First-principles data

compound	symmetry	system	functional	remark	result
InAl3N2Sb2	Cmm2	-	BLYP	-	near-Fermi-level density of states (DOS, window half-width ≈ 0.2 eV) 0.276 states/eV per atom
monoclinic Ni3Sn4	C2/m, no. 12	-	N12	-	near-Fermi-level density of states (DOS, window half-width ≈ 0.2 eV) 0.395 states/eV per atom
CoNiAl6	P-6m2	-	DFT (r2SCAN)	-	near-Fermi-level density of states (DOS, window half-width ≈ 0.2 eV) 0.302 states/eV per atom
Cu3Au-type Ni3Sn	-	biaxial ε_∥ = -0.5%, (001) plane	PBEsol+SOC	doubtful: the average over energy may be far from the value at the Fermi level itself, and can even change the other way	near-Fermi-level density of states (DOS, window half-width ≈ 0.2 eV) 0.696 states/eV per atom
trigonal W2N	P-31m, no. 162	-	OFR2	-	near-Fermi-level density of states (DOS, window half-width ≈ 0.2 eV) 0.543 states/eV per atom
orthorhombic CrWN2	Pmm2, no. 25	biaxial ε_∥ = +1.6%, (001) plane	AM05	-	near-Fermi-level density of states (DOS, window half-width ≈ 0.2 eV) 0.662 states/eV per atom; mean Fermi velocity ⟨v_F⟩ 3.241 10⁵ m/s
tetragonal Fe3B2	P4/mbm, no. 127	-	DFT (r2SCAN)	-	near-Fermi-level density of states (DOS, window half-width ≈ 0.2 eV) 0.414 states/eV per atom; electron spin polarization in an energy window around E_F -24.43 %; highest spin moment of any atom 2.580 Bohr magnetons
C15 LaFe2	-	-	DFT (r2SCAN)	-	near-Fermi-level density of states (DOS, window half-width ≈ 0.2 eV) 0.984 states/eV per atom; electron spin polarization in an energy window around E_F -56.90 %; VRH shear modulus G 24.26 GPa; E_Hill 66.05 GPa; stiffness matrix element C11 96.21 GPa; stiffness matrix element C12 70.70 GPa
trigonal TaSiGe	P3112, no. 151	uniaxial [0001] strain of -1.6%	DFT (r2SCAN)	-	near-Fermi-level density of states (DOS, window half-width ≈ 0.2 eV) 0.314 states/eV per atom; elastic strain energy 5.449 meV per atom; applied uniaxial stress (σ > 0 for tension) -7.382 GPa
cubic perovskite LaCuO3	-	8 GPa	hybrid DFT (HSE06)	-	near-Fermi-level density of states (DOS, window half-width ≈ 0.2 eV) 0.169 states/eV per atom
Co2NiSn	P4/mmm	-	DFT (r2SCAN)	doubtful: it relaxed to a cell whose proportions differ from the given one's by over 8%	near-Fermi-level density of states (DOS, window half-width ≈ 0.2 eV) 0.827 states/eV per atom; mean Fermi velocity ⟨v_F⟩ 3.119 10⁵ m/s; electron spin polarization in an energy window around E_F -44.05 %; stiffness matrix element C11 188.8 GPa; stiffness matrix element C12 208.7 GPa; stiffness matrix element C13 110.1 GPa
trigonal Zr2Ni4GaSb	P-3m1, no. 164	uniaxial [1-100] strain of -2%	r2SCAN+rVV10	-	near-Fermi-level density of states (DOS, window half-width ≈ 0.2 eV) 0.501 states/eV per atom
NbPt2Se4Te2	Cm	-	rev-vdW-DF2	doubtful: the average over energy may be far from the value at the Fermi level itself, and can even change the other way	near-Fermi-level density of states (DOS, window half-width ≈ 0.2 eV) 0.476 states/eV per atom
cubic Pd3Hf	Pm-3m, no. 221	-	DFT-PBEsol	-	near-Fermi-level density of states (DOS, window half-width ≈ 0.2 eV) 0.236 states/eV per atom; mean Fermi velocity ⟨v_F⟩ 3.095 10⁵ m/s; VRH shear modulus G 97.83 GPa; E_Hill 253.5 GPa; stiffness matrix element C11 310.1 GPa; stiffness matrix element C12 155.0 GPa
trigonal HfMoVS6	P312, no. 149	-	rev-vdW-DF2	-	near-Fermi-level density of states (DOS, window half-width ≈ 0.2 eV) 0.629 states/eV per atom; electron spin polarization in an energy window around E_F -1.43 %; highest spin moment of any atom 0.419 Bohr magnetons
hexagonal BaMgGa4	P6/mmm, no. 191	-	DFT-PBEsol	-	near-Fermi-level density of states (DOS, window half-width ≈ 0.2 eV) 0.486 states/eV per atom